Calculated properties

| Formula | Space group | Method | Remark | Formation energy [eV/atom] |
|---|---|---|---|---|
| ZrMn6GaPb5 | P-6m2 | r²SCAN | not the ground state; doubtful: it includes the strain energy of another functional's geometry | 0.16 |
| Zr4Co4AlSn | C2/m | PBEsol | - | -0.47 |
| SrMgAg5 | I-4m2 | AM05 | doubtful: it includes the strain energy of another functional's geometry | -0.18 |
| Sc5Ag4Cd | P4/mmm | r²SCAN | - | -0.29 |
| Mg2PbSnTe4 | P2/m | TPSS | doubtful: it includes the strain energy of another functional's geometry | -0.62 |
| PtPdAgIn | Pmmm | PBEsol | - | -0.37 |
| La3RhSe2 | I4/mmm | PET-OMat-S (machine-learned potential) | - | -1.53 |
| Al2In4SbPAs4 | Cm | PBEsol+D3(BJ) | doubtful: it includes the strain energy of another functional's geometry | -0.17 |